[DFT-r2SCAN] face-centered cubic Ir(111) coated with a thin melt-quenched SiO2 film, film areal density 38×10¹⁴ cm⁻², averaged over 2 structural models, A = 102 Å² (remark: a learned potential made the layer): average interfacial Ir-O bond length (added atoms to substrate) = 2.20 angstrom, average interfacial Ir-Si bond length (added atoms to substrate) = 2.46 angstrom